formula	symmetry	system	method	result
LaYScGaC	Pmmm	-1.6% biaxial strain in the (001) plane	PBEsol	volume 21.5 Å^3/atom
SrPb4Se4S	Immm	-1% biaxial strain in the (100) plane	HSE06	calculated direct band gap 1.315 eV; strain energy E_s 1.904 meV/atom; average in-plane stress (tensile positive) -1.014 GPa